Calculated properties

When orthorhombic PdNiAg$_{2}$ in Pmmm (+0.8% biaxial strain in the (010) plane) is calculated with r²SCAN (remark: doubtful), the near-Fermi-level density of states (DOS, window half-width ≈ 0.2 eV) is 0.692 states/eV per atom and the spin polarization P close to the Fermi level is -56.59 %.